DFT results

GaAl3As3Bi in #160 / DFT-HSE06 / calculated band gap: 0.18 eV
hcp Ag (10-10) surface in #194, 7.5 Å film / DFT-r2SCAN / calculated band gap: 0.00 eV; vs experiment: bulk Ag (phase not stated): band gap = 0 eV (a metal, no gap)